PBEsol+D3(BJ) predicts that the (100) surface of AuAl in I4/mcm (13.1 Å film) (remark: doubtful: it includes the strain energy of another functional's geometry) has a surface energy of 1.04 J/m2.
PBEsol+SOC predicts that a (010)-oriented surface of Ni5Ge in Cmmm (film thickness 5.2 Å) has a surface energy of 2.66 J/m2.
r²SCAN+SOC gives a (11-20)-oriented surface of InRh2Ba in R-3m (film thickness 4.6 Å) (remark: doubtful: it includes the strain energy of another functional's geometry) a surface energy of 0.99 J/m2.
SevenNet-0 (machine-learned potential) gives a (10-11)-oriented surface of SnKF3 in R-3 (film thickness 21.4 Å) a surface energy of 0.30 J/m2.
vdW-DF3-opt2 predicts that the (001) surface of V3SiC in Pnma (22.2 Å film) (remark: doubtful: it includes the strain energy of another functional's geometry) has a surface energy of 3.01 J/m2.
PBEsol gives a (100)-oriented surface of GaAg2BO4 in I-4 (film thickness 12.1 Å) a surface energy of 1.13 J/m2.
r2SCAN predicts that a (11-20)-oriented surface of InKSbH in R3m (film thickness 6.8 Å) has a surface energy of 0.43 J/m2.
r²SCAN+SOC gives a (110)-oriented surface of ZnLa8 in I4/mmm (film thickness 7.5 Å) (remark: doubtful: it includes the strain energy of another functional's geometry) a surface energy of 0.73 J/m2.
MACE-MPA-0 (machine-learned potential) gives a (11-20)-oriented surface of Pt2LaSrP2 in P-3m1 (film thickness 8.3 Å) a surface energy of 1.09 J/m2.
r²SCAN+SOC predicts that a (100)-oriented surface of Ir2Si in Pnma (film thickness 7.9 Å) (remark: doubtful: it includes the strain energy of another functional's geometry) has a surface energy of 2.46 J/m2.
LDA gives the (110) surface of Ca4Mg5Sc in P4/mmm (10.7 Å film) (remark: doubtful: it includes the strain energy of another functional's geometry) a surface energy of 0.85 J/m2.
PET-OMat-S (machine-learned potential) gives a (010)-oriented surface of VNbHf2N4 in Cm (film thickness 6.2 Å) a surface energy of 2.27 J/m2.